- cubic La₃CoSn (Pm3̄m, #221): PBEsol+DMFT largest lasting moment of a d shell in the paramagnet 0.062 μB, largest instantaneous moment of a d shell 1.370 μB, mass enhancement of the quasiparticles 1.035
- hexagonal barium difluoride (P6₃/mmc, #194): LDA (remark: doubtful: it includes the strain energy of another functional's geometry) energy relative to the fluorite structure 92.07 meV/atom
- monoclinic Cs₃Rb₃Au₂Br₄ (C2/m, #12): MS2 (remark: doubtful) mean electron effective mass 0.72 electron masses
- ScAuO2 (R-3m): r2SCANh calculated band gap 2.99 eV
- rhombohedral Ba₂PtSe (R3̄m, #166): PBEsol hole mass (harmonic mean over directions) 0.272 m_e, shear modulus (Hill average) 20.74 GPa, Young's modulus (Hill average) 53.46 GPa, elastic constant C11 68.35 GPa, elastic constant C12 24.70 GPa
- trigonal Pt₂Te₃S (P3̄m1, #164): HSE06+D3(BJ) bulk modulus 76 GPa
- CsBiS2 (R3m): GW (G₀W₀@HSE06) calculated smallest direct gap 2.590 eV [experiment: CsBiS2 (β, CsSbS2 type, P21/c): band gap = 1.43 eV]
- tetragonal PdNi₂Al (P4/mmm, #123), -1.5% uniaxial strain along [001]: r²SCAN volume 12.2 Å³ per atom
- tetragonal CsK₃H₄ (I4/mmm, #139), +2.4% biaxial strain in the (001) plane: HSE06 calculated band gap 3.62 eV
- orthorhombic MnIr (Cmmm, #65): PBEsol (remark: not the ground state) formation energy -0.13 eV per atom
- cubic Sr₂RuH₆ (Fm3̄m, #225): PBEsol bulk modulus 53 GPa
- orthorhombic BaCu₂P₄ (Fddd, #70): HSE06 calculated band gap 0.67 eV
- orthorhombic AlTaPt₂ (Pmm2, #25): HSE06 density of states within about 0.2 eV of the Fermi level 0.288 states/eV per atom, mean Fermi velocity 6.789 10⁵ m/s
- trigonal BaMgCu₂V₂O₈ (P3̄, #147): PET-OMAD-S (machine-learned potential) (remark: without LO-TO splitting) highest zone-center phonon frequency 824 cm⁻¹
- BaMg2CdGa (I4mm): PBEsol bulk modulus 38 GPa
- orthorhombic potassium metatantalate (Cmmm, #65): HSE06 calculated band gap 3.16 eV [experiment: KTaO3 (Pm-3m): band gap = 3.6 eV (n-type)]